Simulation summary

CCSD(T)//ωB97X-D3(BJ) predicts that gaseous PGMEA (name: 1-methoxy-2-propyl acetate) (remark: not checked against measurements) has an ionization energy (adiabatic, cation rearranged) of 8.46 eV. PBE0-D3(BJ)//ωB97X-D3(BJ) predicts that gaseous WO2(OtBu)2 (name: bis(tert-butoxo)dioxotungsten) (remark: not checked against measurements) has an adiabatic ionization potential of 9.44 eV, an EA_ad of 0.69 eV and a vertical detachment energy (VDE) of the anion of 1.85 eV.